Calculated properties

Task: estimate the PBE result for AlB5N6 (P31m).
Answer: density 3.440 g/cm³, mean distance to the nearest neighbour 1.595 Å, lattice constant a 4.613 Å, lattice constant c 4.325 Å and mean distance from the B site to its 4 nearest neighbours 1.592 Å

Q: What does PBE give for ScIn2GaN4 (Cm)?
A: The density is 5.711 g/cm³, the mean distance to the nearest neighbour is 2.055 Å, the lattice constant a is 12.65 Å, the lattice constant b is 3.478 Å, the lattice constant c is 6.003 Å and the β of the conventional cell is 118.2 °.

Q: What does r2SCAN give for ordered In3.5Al0.5N3Sb (No. 6)?
A: The density is 6.183 g/cm³, the mean distance to the nearest neighbour is 2.175 Å, the lattice constant a is 6.259 Å, the lattice constant b is 3.512 Å, the lattice constant c is 14.31 Å and the β of the conventional cell is 98.49 °.

Task: estimate the PBEsol result for ordered Cs0.5Rb0.5InBr0.5Cl2.5 (No. 44).
Answer: density 3.568 g/cm³, mean distance to the nearest neighbour 2.799 Å, lattice constant a 7.597 Å, lattice constant b 7.745 Å, lattice constant c 11.15 Å and mean distance from the In site to its 6 nearest neighbours 2.740 Å